Calculated properties

We ran DFT-HSE06 on Cu₂GaAlO₄ [C2/m] and found that its calculated min. direct gap is 3.173 eV.